First-principles data

With DFT (PBEsol), we obtain for ScBiO<sub>4</sub> (Cmmm) a Debye temperature (elastic) of 462.8 K.